Task: estimate the harmonic transition-state theory on optB88-vdW//rev-vdW-DF2 result for the reaction Rh(C2H4)2(acac)* → Rh(C2H4)(acac)* + C2H4* on Rh(211) precovered with 5.6 CH3 per nm² (1.78 nm² cell, acac: acetylacetonate) (remark: the same calculation in rev-vdW-DF2 missed its lab check on clean surfaces' barriers; DFT didn't follow the whole path; may be too fast, as any rise to the separated fragments isn't counted).
Answer: log10(k<sub>1</sub>/s⁻¹), forward step, T = 200 °C 9.8, log10(k<sub>1</sub>/s⁻¹), forward step, T = 300 °C 10.4, log10(k<sub>1</sub>/s⁻¹), forward step, T = 400 °C 10.8 and log10 of the unblocked reaction probability per gas-surface encounter at 300 °C (no blocking by the layer) -0.9

Task: estimate the HSE06 result for Au<sub>Ga</sub> in zinc-blende GaAs (F-43m, #216) (charge q = 0, 2S = 2) (remark: rough, as its electronic state depends on the k-points).
Answer: shortest Au–As interatomic distance 2.51 Å, k<sub>stretch</sub>(Au–As) for the nearest As 5.3 eV/Å², 2nd to 4th shortest Au–As interatomic distance 2.51 Å and bond-stretching force constant between gold and each of its 2nd to 4th closest arsenic atoms 4.4 eV/Å²

Q: What does optB88-vdW on rev-vdW-DF2 geometries give for an ordered monolayer of the amine C6H7N (R-NH2 → RNH2*, R = phenyl) on bare Re(0001) (5.08 molecules per nm², 2 per cell) (remark: this kind of calculation missed its lab check; such changes were mostly too negative; noisy by about 0.05 eV; not every molecule is bonded to the surface)?
A: The ΔΦ is -1.87 eV.

Q: What does rev-vdW-DF2 give for an ordered monolayer of the phosphonic acid C12H24F3O3P (R-PO(OH)2 → RPO3H* + ½ H2, R = 12,12,12-trifluorododecyl) on clean Ni(111) single-crystal surface (molecular coverage 3.21 nm⁻², 1 per periodic cell) (remark: not checked against measurements)?
A: The reaction energy per molecule relative to the uncoated surface and gas-phase molecules (negative = favorable) is -2.41 eV, the ΔE<sub>rxn</sub> per unit area (vs uncoated surface + gas, negative if exothermic) is -7.7 eV/nm² and the work function Φ of the uncoated substrate is 5.38 eV.

Task: estimate the one-shot HSE06 on r2SCAN+rVV10 orbitals and geometries result for a polar o-phase (Pca21) HfO<sub>2</sub> (010) film with 2 layers of metal ions and vacuum on both sides (c-axis polarization, 2 H<sub>2</sub>O added to each side of the slab, in-plane cell area 26 Å²) (remark: not checked against measurements).
Answer: E − E<sub>ref</sub> (ref.: bulk monoclinic P21/c with isolated H<sub>2</sub>O at 0 K) 27.2 meV per cation

Task: estimate the PBE0-D3(BJ)/SMD//B3LYP-D4 result for the aqueous cleavage of the Si-Si bond of Si(SiH3)3-SiH3 (a cluster model of silicon) by NH2O⁻ (3 further explicit waters, etchant at 1 mol/L, associative path) (remark: this method missed its lab check).
Answer: Gibbs free energy of the product complex relative to the separated reactants at 25 °C -7.8 kJ/mol

Q: What does PBEsol ΔSCF on r2SCAN geometries give for a Ti atom (bonded to 1 H at 1.96 Å, 2 C at 2.07 Å and 2 Al at 2.86 to 2.99 Å; bonded to the added H; 2.2 Å into the electrode from the electrode's other outer plane) at interstitial H (4.0 Å into the electrode from the electrode's outer plane) in a stack of amorphous HfO<sub>2</sub> film with Ti<sub>3</sub>AlC(001) top and bottom electrodes (remark: atoms' shifts narrowly missed their lab check; one small model of the interface; the stack's own moments are left out)?
A: The Ti 2p3/2 core-electron binding energy (CEBE) from the Fermi level, with one-line calibration to experiment is 454.55 eV, the Ti 2p binding energy shift with respect to the average peak position within the electrode without the defect is -0.06 eV, the ΔE<sub>init</sub>(Ti 2p) relative to the mean binding energy inside the electrode of the defect-free cell is -0.07 eV and the Ti 2p CLS, final-state part (ref. electrode interior mean, no defect) is 0.01 eV.

Task: estimate the PBEsol result for a single Rh atom adsorbed on Al(100) (remark: the same calculation in r2SCAN+rVV10 missed its lab check on metal adatoms; the adatom is metastable, as it's lower once it enters or rearranges the surface; the adatom is partly embedded, or the surface buckles under it).
Answer: ΔE<sub>ads</sub> from the free atom (negative = exothermic) -8.110 eV

Task: estimate the HSE06 ΔSCF on r2SCAN+rVV10 geometries result for a surface Zr atom (bonded to 7 O, and to F of the adsorbate; 1.4 Å below the adsorbate-free surface's top heavy atom) beside reacted CF2 (split into CF (on O and Zr) and F (on Zr)) on clean (-111) face of ZrO<sub>2</sub> in the monoclinic phase (coverage = 0.75/nm2) (remark: its lab check passed, but had no case like this; other products may be lower; less sure for a transition metal in a compound).
Answer: Zr 3d5/2 core-level shift with respect to the substrate line -0.24 eV

Q: What does LAK on r2SCAN geometries give for an O atom (bonded to 3 Ga; 3.53 Å from the defect) at an O vacancy (charge +2; the missing O was bonded to 3 Ga; nearest metals Ga at 1.8 Å, Ga at 2.3 Å, Ga at 2.4 Å, Ga at 2.5 Å and In at 3.5 Å) in indium gallium oxide (amorphous, 1 In per 5 Ga) (remark: such values missed their lab check; a learned potential made the glass)?
A: The C_Q (e²qQ/h) of ¹⁷O is 4.91 MHz.

Task: estimate the DLPNO-CCSD(T)/CBS//B3LYP-D4 plus ωB97M-V/SMD solvation result for cleavage of Si–P in SiF<sub>3</sub>–PH<sub>2</sub> by OH⁻ (aq.), phosphorus-doped Si cluster model (associative pathway, 3 additional explicit waters, etchant concentration 1 mol/L) (remark: this method missed its lab check).
Answer: largest free energy barrier at 25 °C measured from the reactants or any preceding minimum 52.3 kJ/mol and per-bond log10 TST rate (rate in s⁻¹) for 1 M etchant at T = 25 °C 3.6

Q: What does PBEsol give for polar orthorhombic (Pca21) ZrO2 with Ca on 6.25% of the cation sites and compensating vacancies on 3.12% of the O sites (clamped to the polar phase's (111) plane at 0% biaxial strain, in its own lowest orientation, one quasi-random Zr30Ca2O62 cell) (remark: not checked against measurements; the best-oriented polar phase is strongly distorted)?
A: The computed band gap (counting any defect levels) is 3.71 eV.

Task: estimate the HSE06 result for Rh<sub>i</sub> in alpha-GaN (charge +2, spin 1/2, about Cs symmetry, nucleus: Ga with 4 N at 1.94 Å, 4.19 Å from the atom with the most spin).
Answer: ⁶⁹Ga quadrupolar coupling constant C<sub>Q</sub> 11.9 MHz, quadrupole asymmetry parameter 0.07, net spin within the atom's Voronoi cell 0.025 electrons, s-orbital spin population in the atom's PAW sphere 0.008 electrons, p-orbital spin population in the atom's PAW sphere 0.019 electrons and d-orbital spin population in the atom's PAW sphere 0.003 electrons

Q: What does r2SCAN+rVV10//rev-vdW-DF2 give for SiHCl3 adsorbed on Co/Si-terminated CoSi(100) precovered with 3.2 Me-amd per nm² (1.56 nm² cell, Me-amd: N,N'-dimethylacetamidinate) (remark: the same calculation in rev-vdW-DF2 missed its lab check on clean surfaces; a pose with a barely broken bond is lower; an adsorbed state may be short-lived; it may split as it lands; the layer has a lower arrangement that the search missed; the slab's lower magnetic state isn't used; the clean surface's cell may differ in width; it binds differently on the clean surface)?
A: The shift in adsorption energy vs. the clean surface (positive if weaker) is 0.67 eV.

Task: estimate the rev-vdW-DF2 on r2SCAN+rVV10 geometries result for the reaction As-Se + H2 → As-H + H-Se of one molecule with one As-Se bond in a-As<sub>2</sub>Se<sub>3</sub> (at one 2.46 Å bond picked as typical, with the attacked As bonded to 3 Se, and the leaving Se to 1 Se and 1 As at an angle of 108° to the bond) (remark: the same calculation in r2SCAN+rVV10 missed its lab check on reaction energies; a learned potential made the glass).
Answer: energy of the product minus that of the free molecule plus the empty glass 0.47 eV

Task: estimate the ωB97X-D3(BJ) result for gaseous Zr(N(CH3)2)3(C2H5).
Answer: molecular dipole moment 1.43 D

Q: What does r2SCAN+rVV10 give for 5-atom Sn nucleus on an Ag(111) substrate (most stable isomer not lying flat on the surface)?
A: The shortest Sn-Sn internuclear distance in the cluster is 3.00 Å, the min. distance to a surface silver atom is 2.79 Å, the Σq_Bader over the cluster atoms is 0.58 e, the Hirshfeld-partitioned net spin moment on the supported cluster is 0.0 Bohr magnetons and the adhesion energy of the cluster to the support, without cluster relaxation energy (positive = attractive) is 6.40 eV.

Task: estimate the r2SCAN result for an extra C atom in amorphous W36Si14N50 (in one cell, at the highest saddle of the easiest endless path, with nearby atoms N 1.96, W 1.97, W 2.09, W 2.13 Å away, without zero-point energy) (remark: not checked against measurements; a cell of the glass isn't fully settled; the settled glass's own saddles weren't calculated, which makes the barrier unsure; a most stable site has a host atom moved to another place, and a lower one may have been missed; for H in metallic glasses such barriers are mostly above the measured ones; a learned potential made the glass).
Answer: E<sub>a</sub>,diff 3.96 eV

Task: estimate the HSE06 on r2SCAN geometries result for an O atom (bonded to 2 In and 1 Ga; 2.90 Å from the defect) at an O vacancy holding one H (charge +1; as H on metal; the missing O was bonded to 1 In and 2 Ga; nearest metals Ga at 1.6 Å, Ga at 2.8 Å, In at 2.8 Å, In at 2.9 Å and Zn at 3.2 Å) in non-crystalline In–Ga–Zn oxide with [In]:[Ga]:[Zn] = 1:2:1 (remark: such values missed their lab check; a learned potential made the glass).
Answer: C_Q (e²qQ/h) of ¹⁷O 4.87 MHz

Q: What does ωB97X-D3(BJ) give for the InF<sub>3</sub> + PH<sub>3</sub> → In(PH<sub>2</sub>)F<sub>2</sub> + HF TS (protolysis, gas phase) (along the singlet reaction coordinate)?
A: The d(H–F) of the forming bond is 1.27 Å and the forming-bond H-F Mayer BO is 0.33.

Q: What does ωB97M-V/SMD//B3LYP-D4 give for Si-O bond breaking by H2O in the water-solvated SiF<sub>3</sub>-OSi(OH)<sub>3</sub> cluster model of SiO<sub>2</sub> (neat H₂O, associative path, 6 added explicit H₂O) (remark: this method missed its lab check)?
A: The electronic complexation energy (reactant complex minus separated reactants) is -58.9 kJ/mol, the electronic energy of the first saddle point (Si–O bond formation) measured from the separated reactants is -59.8 kJ/mol, the electronic energy of the first intermediate (adduct) relative to the separated reactants is -81.7 kJ/mol, the electronic energy change from the isolated reactants to transition state 2 (hydrogen transfer) is -77.4 kJ/mol, the electronic energy of the second reaction intermediate (adduct) measured from the reactants at infinite separation is -90.0 kJ/mol and the electronic energy of the third transition state (hydrogen transfer) with respect to the separated reactants is -51.0 kJ/mol.

Task: estimate the HSE06 on r2SCAN geometries result for a Zn atom (bonded to 4 O; 3.74 Å from the defect) at interstitial H (charge -1; as H on metal; nearest metals Zn at 1.6 Å, Zn at 2.4 Å, Zn at 2.4 Å, Zn at 2.7 Å and Zn at 3.2 Å) in indium zinc oxide (amorphous, 1 In per 3 Zn) (remark: such values missed their lab check; a learned potential made the glass; usually not the lowest form at this charge; includes a lasting rearrangement of the glass).
Answer: electric quadrupole interaction constant C_Q(⁶⁷Zn) -14.2 MHz

Q: What does CCSD(T)//ωB97X-D3(BJ) give for gaseous TiCl3(NCO) (name: trichloro(isocyanato)titanium) (remark: not checked against measurements; a large triples correction)?
A: The EA_v is 2.19 eV, the EA_adiab is 2.78 eV and the vertical photodetachment energy of the anion is 3.28 eV.

Q: What does HSE06 on r2SCAN geometries give for an O atom (bonded to 3 Ga; 2.68 Å from the defect) at interstitial H (charge +1; as a hydroxyl; nearest metals Ga at 2.3 Å, Ga at 2.4 Å, Ga at 2.7 Å, Ga at 2.7 Å and Ga at 3.0 Å) in amorphous Ga<sub>2</sub>O<sub>3</sub> (remark: such values missed their lab check; a learned potential made the glass)?
A: The C_Q (e²qQ/h) of ¹⁷O is 5.82 MHz.